Simulation summary

Al4Cu (I4/mmm), neutral Al-on-Cu antisite defect (AlCu), 25-atom cell, Al-rich by DFT (PBEsol) -> formation energy E_f 0.4 eV
Co4Fe4Ga4Nb3Ta (P-43m) by DFT (PBEsol) -> computed electronic band gap 0.0 eV
CoFe5Pt4 (Pmmm) by HSE06 hybrid DFT -> maximum site-projected spin moment 3.546 μB
Pt3RhV2 (110) surface (Pmm2), 8.7 Å film by r2SCAN meta-GGA -> workfunction 5.1 eV
niobium (10-10) surface (P63/mmc), 9.4 Å film by r2SCAN meta-GGA -> mean density of states in a window of roughly ±0.2 eV centred on EF 1.172 states/eV per atom
CaPt3Si (100) surface (I4mm), 8.0 Å film by r2SCAN+SOC -> workfunction 4.1 eV
Bi2Pd (Fm-3m), neutral Pd vacancy, 24-atom cell, Pd-rich by r2SCAN meta-GGA -> formation energy E_f 1.1 eV
La6SiGe2Se3 (P-1), Sn substituting for Ge, 1 in 6 by r2SCAN meta-GGA -> substitutional energy 0.5 eV
ordered CdS0.2Te0.8 (I-4m2), neutral Te self-interstitial (Te_i), 30-atom cell by DD-r2SCANH -> computed largest energy gap near the Fermi level 1.486 eV, computed E_LUMO − E_HOMO 1.486 eV
Al5Co (I4/mcm), neutral vacant Al site (VAl) (9-fold site), 24-atom cell by r2SCAN meta-GGA -> mean density of states in a window of roughly ±0.4 eV centred on EF 0.331 states/eV per atom
In3Ga4As7 (R3), neutral As-on-In antisite, 28-atom cell, from the pure elements by SCAN (remark: doubtful: it includes the strain energy of another functional's geometry) -> formation energy E_f 2.0 eV
SeTe7TiZr3 (P3m1), neutral vacant Te site (VTe) (site 4 of 7), 36-atom cell, from the pure elements by MS-PBEl (remark: doubtful: it includes the strain energy of another functional's geometry) -> formation energy E_f 2.3 eV